Q: What does r2SCAN meta-GGA give for the (001) surface of SrSc2O4 (space group Pnma) (ending in O over SrO)?
A: The O surface-atom displacement along the outward normal, referenced to the slab center is -0.17 Å.

Task: estimate the r2SCAN meta-GGA result for the (131) surface plane of monoclinic Zr$_6$C$_2$O$_3$N (space group C2/m, No. 12) (outermost layer Zr$_6$C$_2$O$_3$N, subsurface Zr$_6$C$_2$O$_3$N).
Answer: electron work function 2.1 eV

Task: estimate the r2SCAN+rVV10 result for the (101) surface plane of tetragonal In$_3$CuAs$_2$Se$_2$ (space group P-4m2, No. 115) (outermost layer In, subsurface As and Cu).
Answer: electron work function 4.1 eV

Task: estimate the r2SCAN meta-GGA result for the (101) surface plane of tetragonal Mg-In-Sn compound MgIn$_2$Sn (space group P4mm, No. 99) (outermost layer In, subsurface Sn and, on the other side, outermost layer In, subsurface Mg).
Answer: mean surface excess energy per unit area 0.46 J/m2 and average of the principal surface stresses (mean of both faces, tension positive) 0.8 N/m

Q: What does r2SCAN meta-GGA give for the (110) surface plane of cubic niobium iron nitride (Nb$_4$Fe$_2$N) (space group Fd-3m, No. 227) (outermost layer Nb$_3$Fe$_2$N, subsurface Fe)?
A: The electron work function is 3.8 eV.

Task: estimate the HSE06 hybrid DFT result for the Cl$_{\mathrm{O}}$ defect in bixbyite In$_2$O$_3$ (space group Ia-3, No. 206).
Answer: donor level (0/+) above E$_v$ 2.57 eV and donor ionization energy (0/+) 0.03 eV

Q: What does HSE06 hybrid DFT give for the Zr$_{\mathrm{Ho}}$ defect in huntite-type HoAl$_3$B$_4$O$_{12}$ (remark: 4f levels left out)?
A: The triple acceptor level (3-/2-) above E$_v$ is 7.35 eV and the triple acceptor level (3-/2-) below E$_c$ is 0.18 eV.

Task: estimate the r2SCAN meta-GGA result for the (001) surface plane of monoclinic RuPS (space group P2$_1$/c, No. 14) (outermost layer P, subsurface S, from the bulk band edges).
Answer: ionization potential (IP) 5.6 eV

Task: estimate the r2SCAN meta-GGA result for the (100) surface of CuAl2AsSe2 (space group I-4m2) (ending in CuAl2AsSe2 over CuAl2AsSe2).
Answer: electron work function 4.4 eV

Task: estimate the RPA+ on HSE06's orbitals result for diffusion of interstitial B in α-quartz SiO$_2$ (q=+3) (remark: this method missed its lab check).
Answer: energy barrier to migration along [0 0 1] 0.73 eV

Task: estimate the r2SCAN+rVV10 result for monoclinic platinum aluminum selenide (PtAlSe$_4$) (space group P2/m, No. 10).
Answer: enthalpy of formation -0.6 eV atom⁻¹

Task: estimate the r2SCAN meta-GGA result for the (10-10) surface of CaPt3Ga2 (space group P6/mmm) (ending in Ga over 2 Pt).
Answer: electron work function 4.4 eV

Task: estimate the HSE06 hybrid DFT result for the (10-11) surface plane of huntite-type YGa$_3$B$_4$O$_{12}$ (outermost layer 2 O, subsurface Ga, from the bulk band edges).
Answer: electron affinity χ 2.1 eV

Task: estimate the r2SCAN with HSE06 band edges result for the H$_{\mathrm{i}}$ defect in orthorhombic Nb$_2$O$_{14}$S$_3$ (space group Pna2$_1$, No. 33).
Answer: number of unpaired electrons (q = +1) 0.00, number of unpaired electrons (q = 0) 1 and number of unpaired electrons (q = -1) 2

Q: What does DD-RSH-CAM give for the As$_{\mathrm{Li}}$ defect in tetragonal Li$_2$KAsSe$_4$ (space group I-42m, No. 121) (remark: further charges may be stable)?
A: The double donor level (+/2+) above E$_v$ is 1.21 eV, the double donor level (+/2+) below E$_c$ is 1.30 eV, the donor level (0/+) above E$_v$ is 1.70 eV and the donor ionization energy (0/+) is 0.81 eV.

Task: estimate the r2SCAN meta-GGA result for the (111) surface plane of orthorhombic La-Cu-Ga compound La$_2$Cu$_3$Ga (space group Fmmm, No. 69) (outermost layer 2 Cu, subsurface 2 La).
Answer: azimuthally averaged tensile surface stress 0.5 N/m